First-principles data

- RhTeY3 (P2_1/m, No. 11): r2SCAN+rVV10 average interband contribution to Im(ε) in the 800–2500 nm range 23
- InO6Rh3 (Cmmm, No. 65): DFT (r2SCAN) N(E_F) 0.47 per eV per atom